monoclinic ordered In0.8Ga0.2As0.6Sb0.4 in Cm by PBEsol -> unit-cell parameter a 14.50 Å, b lattice parameter 4.369 Å, c-axis lattice parameter 10.68 Å, mass per unit volume 5.629 g/cm^3, mean nearest-neighbour (NN) spacing 2.612 Å, β (conventional cell) 119.5 degrees